Compound & System & Functional & Remark & Result \\
\hline
freestanding ZrO$_2$ membrane with (011) faces and 8 cation layers, derived from the polar oIII polymorph (Pca2_1) & polar axis [001], H$_2$O-covered surfaces (2 H$_2$O/38 Å² each) & r²SCAN on r²SCAN+rVV10 geometries & the same calculation in r2SCAN+rVV10 missed its lab check; includes the effect of the field from its faces' net charge; it may have no barrier to the lower form; rough, as the bare film leaves this phase; only metastable & mean H$_2$O uptake energy per molecule, relative to the adsorbate-free film (negative if downhill) -1.117 eV \\
freestanding HfO$_2$ membrane with (011) faces and 8 cation layers, derived from the polar oIII polymorph (Pca2_1) & polar axis [001], 37 Å² surface cell with 1 × (N substituted for O on the P+ surface, H⁺ adsorbed on the P− surface) & LDA on r²SCAN+rVV10 geometries & not checked against measurements; rough, as the bare film leaves this phase & ΔE$_{rxn}$ per surface charge pair for bare slab + NH$_3$ → modified slab + H$_2$O 1.888 eV \\
a free-standing (001) film of 6 cation layers cut from polar orthorhombic (Pca21) Hf0.5Zr0.5O2 & polar axis c, Hf and Zr in alternate planes, with 1 × (O replaced by N on the positive face and O replaced by F on the negative face) per 26 Å² cell & r²SCAN on r²SCAN+rVV10 geometries & not checked against measurements; rough, as the bare film leaves this phase & energy change from the bare film (per pair of charges put on the faces, taking up HF and NH3 and giving off H2O, negative if favorable) 2.308 eV \\